According to DFT-r2SCAN, Mg2ZnF6 (space group Pnnm) has a max. phonon frequency of 582 1/cm, a highest zone-centre LO frequency of 582 1/cm, a phonon band centre of 302 1/cm, a Debye temperature θD from the average phonon frequency of 579 K, a largest gap in the vibrational density of states (VDOS) of 0 1/cm and a ZPE of 56.2 meV/atom.
According to DFT-r2SCAN, LaMg2NbN4 (space group Pmn21) has an average on-site force constant of La of 187 N/m, an average on-site force constant of Mg of 151 N/m, an average on-site force constant of Nb of 571 N/m and an average on-site force constant of N of 221 N/m.
According to DFT-HSE06, the Ta 4f7/2 core level of LaTaO4 (space group Pbca) has an EB measured from E_VBM of 22.67 eV.
According to r²SCAN with spin–orbit coupling, Rb2HgSnTe4 (space group I-42m) (remark: The undoped crystal's own electrons and holes change the coefficient by 10 μV/K or more up to 10¹⁸ per cm³ at 600 K and up to 10¹⁹ at 900 K, and the second set's often at heavier doping and lower temperature too. Those values, of which some even have their sign reversed, hang on the gap, and on giving electrons and holes the same relaxation time. r2SCAN usually makes a gap too narrow. HSE06 gives these bands a gap of 1.00 eV) has an intrinsic Saa(300 K) of -539 μV/K, an intrinsic Saa(600 K) of -323 μV/K, an intrinsic Saa(900 K) of -240 μV/K, an intrinsic Seebeck coefficient along the c axis at 300 K of -662 μV/K, an intrinsic Seebeck coefficient along the c axis at 600 K of -302 μV/K and an intrinsic Seebeck coefficient along the c axis at 900 K of -212 μV/K.
According to DFT-r2SCAN, Pb3Mg3(TeO6)(PO4)2 (space group P321) has an ordinary refractive index of 1.863 and a nc of 1.818.
According to r²SCAN and r²SCAN+rVV10, In2SeS2 (space group I4_1md) (remark: signs depend on the cell's orientation) has a linear electrooptic coefficient r33 (electronic only) of -1.82 pm/V, a linear electrooptic coefficient r51 (electronic only) of 0.27 pm/V and a linear electrooptic coefficient r13 (electronic only) of 0.26 pm/V.
According to r²SCAN+rVV10, BaGe2As2 (space group P4_2mc) has an excess energy of the non-polar reference phase over the polar crystal of 111 meV/atom.
According to r²SCAN with spin–orbit coupling, Ag3CuIn4Te8 (space group P-4) (remark: The undoped crystal's own electrons and holes change the coefficient by 10 μV/K or more up to 10¹⁸ per cm³ at 600 K and up to 10¹⁹ at 900 K, and the second set's often at heavier doping and lower temperature too. Those values, of which some even have their sign reversed, hang on the gap, and on giving electrons and holes the same relaxation time. r2SCAN usually makes a gap too narrow. HSE06 gives these bands a gap of 0.77 eV) has an undoped Seebeck coefficient α at 300 K (scattering rate ∝ DOS) of -555 μV/K, an undoped Seebeck coefficient α at 600 K (scattering rate ∝ DOS) of -266 μV/K and an undoped Seebeck coefficient α at 900 K (scattering rate ∝ DOS) of -176 μV/K.